r2SCAN+rVV10 run on Cl/β-Si3N4(10-10) (1.5 adatoms per nm² on the initially bare surface), periodic surface cell, 1.32 nm² in area (remark: a rebuilt layer, which a real surface needn't reach; from a provisional projection) finished: mean Cl-Si ICOHP for added Cl bonded to 1 Si = -7.94 eV, avg. Cl-Si bond order from ICOBI, added Cl on 1 Si = 0.90